divanadium nitride (P-31m, #162), Zn at the N position, lowest-energy inequivalent site
functional: RPBE on r2SCAN geometries
remark: not checked against measurements
solution energy of Zn relative to bulk Zn and N2: 6.41 eV

CoSi2 (Fm-3m), Re on Co's site
functional: RPBE on r2SCAN geometries
remark: not checked against measurements
Re impurity formation energy, referenced to bulk Re and bulk Co: 2.25 eV

Ta4N5 (I4/m, #87), Fe at the N position, most stable of the symmetry-inequivalent sites, chemical-potential limits from the pure elements or the onset of spontaneous vacancies, other compounds neglected
functional: r2SCAN meta-GGA
remark: not checked against measurements
solution energy of Fe under Ta-rich conditions, relative to bulk Fe: 1.13 eV
solution energy of Fe under N-rich conditions, relative to bulk Fe: 2.69 eV

Ta5N6 (P6_3/mcm, #193), In at the N position
functional: RPBE on r2SCAN geometries
remark: not checked against measurements
solution energy of In relative to bulk In and N2: 5.58 eV

niobium disilicide (P6_222, #180), Sc at the Nb position
functional: PBEsol on r2SCAN geometries
remark: not checked against measurements
Sc impurity formation energy, referenced to bulk Sc and bulk Nb: 0.44 eV

tungsten interstitial in amorphous SiO2, charge state +1, EF at midgap, averaged over the lowest-energy site of each cell
functional: r2SCAN+rVV10 on r2SCAN geometries
remark: not checked against measurements; a learned potential made the glass
insertion energy relative to bulk W: 5.55 eV
dissolution energy with respect to a free W atom: -2.81 eV

wolfram (Pm-3n, #223), I at a vacancy trap site, most stable inequivalent W site, I coordinated by 14 W, vacancy formation included, μ_I from I2 gas
functional: PBEsol on rescaled r2SCAN geometries
remark: not checked against measurements
E_sol (no ZPE): 4.27 eV
ΔE_sol (with r2SCAN ZPE correction): 4.29 eV

niobium trialuminide (I4/mmm, #139), La at the Al position, lowest-energy inequivalent site
functional: PBEsol on r2SCAN geometries
remark: not checked against measurements
La impurity formation energy, referenced to bulk La and bulk Al: 2.97 eV